DFT results

Within RPBE//r²SCAN+rVV10, initially bare Rh(100), after adsorbing 27.9 O per nm² (1.15 nm² cell) (remark: a rebuilt layer, which a real surface needn't reach; r2SCAN+rVV10 missed its lab check on level shifts) is found to have an E_vac − EF of 6.73 eV and a change in surface work function compared with the surface before modification of 1.81 eV.